Calculated properties

r²SCAN run on Ga4LaCa3 (P4/mmm) finished: electron occupation of the 4p subshell per gallium atom = 2.5, occupied Ga 4p band centre relative to EF = -1.54 eV
r²SCAN run on V2PuNa3Se6 (C2/m) finished: hole effective mass along b = 2.7 m_0, effective mass of holes at 14° to the bc-plane normal = 3.3 m_0, hole effective mass at 14° from the c axis = 9.2 m_0